Tl3Nd2AcTe6 (C2/m) | r2SCAN+rVV10 | energy offset between the first and second valence bands: 0.86 eV
Li2ZnSiTe4 (I-4) | r2SCAN+rVV10 | energy offset between the first and second valence bands: 0.12 eV
Rb3Bi3SnS8 (R-3m) | r2SCAN+rVV10 | energy offset between the first and second valence bands: 0.00 eV
C8H6ClNO3 (P43) | r2SCAN+rVV10 | energy offset between the first and second valence bands: 0.00 eV
TmWO4Br (P-1) | r²SCAN | energy offset between the first and second valence bands: 0.51 eV
Rb2K4Zn2O5 (C2/m) | r²SCAN | energy offset between the first and second valence bands: 0.03 eV
Cs3Nd2ErSe6 (C2/m) | r2SCAN+rVV10 | energy offset between the first and second valence bands: 0.00 eV
antimony(III) fluoride (Ama2) | r2SCAN+rVV10 | energy offset between the first and second valence bands: 0.26 eV
sodium orthostannate (P-1) | r²SCAN | energy offset between the first and second valence bands: 0.00 eV
Cs2SrCeO4 (P2/m) | r²SCAN | energy offset between the first and second valence bands: 0.21 eV
Ba3SiBr2 (C2/m) | r2SCAN+rVV10 | energy offset between the first and second valence bands: 0.12 eV
ZnPdCl6 (P-31c) | r2SCAN+rVV10 | energy offset between the first and second valence bands: 0.00 eV
orthorhombic silver thiogallate | r²SCAN | energy offset between the first and second valence bands: 0.03 eV
Sr4V2O9 (P-3c1) | r²SCAN | energy offset between the first and second valence bands: 0.00 eV
cubic perovskite lithium barium hydride | r²SCAN | energy offset between the first and second valence bands: 1.86 eV
Cs2TiP2 (Ibam) | r2SCAN+rVV10 | energy offset between the first and second valence bands: 0.79 eV
Ca4AsSe2Cl (I4/mmm) | r2SCAN+rVV10 | energy offset between the first and second valence bands: 0.00 eV
TlLaSe2 (P63/mmc) | r2SCAN+rVV10 | energy offset between the first and second valence bands: 0.69 eV
ullmannite-type IrSbSe | r²SCAN | energy offset between the first and second valence bands: 0.13 eV
Na2CdZrS4 (P2/m) | r²SCAN | energy offset between the first and second valence bands: 0.54 eV
Bi7ScTi6O24 (P1) | r²SCAN | energy offset between the first and second valence bands: 0.28 eV
Rb2PbS2 (P21/c) | r2SCAN+rVV10 | energy offset between the first and second valence bands: 0.26 eV
Ca4SiBr4 (C2/m) | r2SCAN+rVV10 | energy offset between the first and second valence bands: 0.94 eV
CaVSbO6 (P-31c) | r²SCAN | energy offset between the first and second valence bands: 0.00 eV